Formula	Symmetry	Case	Functional	Remark	Result	lab value
neptunyl difluoride	R$\bar{3}$m	-	r²SCAN+rVV10	-	magnetic moment 0.20 μ_B/atom	-
Rb3Na2IrO6	C2/m	-	DFT (r2SCAN)	-	iridium electric field gradient (V$_{zz}$) -6.38 ×10²¹ V/m²; η of the EFG at Ir 0.61	-
RbHoS$_{2}$(0001)/SrMg$_{2}$Bi$_{2}$(0001) heterostructure	-	-	r²SCAN+rVV10 with HSE06 band edges	4f levels left out; this method missed its lab check	valence band step from SrMg$_{2}$Bi$_{2}$ to RbHoS$_{2}$ 0.18 eV	-
LiV$_{3}$I$_{8}$	R$\bar{3}$m	-	hybrid DFT (HSE06)	-	maximum absolute local magnetic moment on V (atomic-sphere integration) 2.79 μB	-
FeCo$_{2}$Ni$_{9}$	P4/mmm	-	r²SCAN + spin-orbit coupling	-	μ$_{orb}$ of Fe (spins ∥ c) 0.053 μB; orbital magnetic moment of iron with spins along the a axis 0.053 μB	-
BaLaAuTe$_{2}$Se	Cmcm	197Au Mössbauer spectrum	r²SCAN+rVV10	-	Au Mössbauer ΔE$_{Q}$ -0.95 mm/s; gold electric field gradient (V$_{zz}$) -8.68 ×10²¹ V/m²; η of the EFG at Au 0.41	-
LaCo$_{5}$	Cmmm	-	r²SCAN + spin-orbit coupling	-	anisotropy constant K 0.87 MJ/m³; E$_{MCA}$ 0.097 meV per magnetic atom; magnetic anisotropy field H$_{K}$ 2.1 T; magnetic hardness parameter κ 1.00; theoretical (BH)_max 216 kJ/m³	LaCo5 (CaCu5 type, P6/mmm): magnetic anisotropy constant 6.3 MJ/m³
Co$_{2}$ZnAl	Fm$\bar{3}$m	-	DFT (r2SCAN)	The state that began with all its spins parallel has lost its moments, and lies 17 meV per spin above this order in r2SCAN, which is far less than parallel spins do in the model. So its spins don't follow the model, and none of these values can be relied on	Néel temperature T$_{N}$ 99 K; magnetic transition temperature (MFA) 179 K; Weiss constant θ -554 K	-
Fe$_{2}$IrSi	Immm	-	DFT (r2SCAN)	-	iridium electric field gradient (V$_{zz}$) -11.0 ×10²¹ V/m²; η of the EFG at Ir 0.79; magnitude of the Ir quadrupole coupling constant 217 MHz; maximum iridium nuclear quadrupole resonance (NQR) frequency 119 MHz	-
MgTi$_{2}$O$_{2}$(PO$_{4}$)$_{2}$	P2$_{1}$/c	substitutional Al on the Ti site, in the growth that favours it most	r²SCAN with HSE06 band edges	-	E$_{f}$(q = 0, E$_{F}$ = E$_{VBM}$) 1.80 eV	-
AgIn$_{3}$P$_{2}$Se$_{2}$	P$\bar{4}$m2	substitutional Gd on the Ag site	r²SCAN+rVV10 with HSE06 band edges	further charges may be stable; 4f levels left out	(2+/+) CTL above the VBM 0.90 eV; (2+/+) CTL below the CBM 0.04 eV; (+/0) CTL above the VBM 0.93 eV; (+/0) CTL below the CBM 0.01 eV	-
CoPd$_{5}$P	P4/mmm	-	r²SCAN + spin-orbit coupling	-	μ$_{orb}$ of P (spins ∥ c) 0.000 μB; orbital magnetic moment of phosphorus with spins along the a axis 0.002 μB	-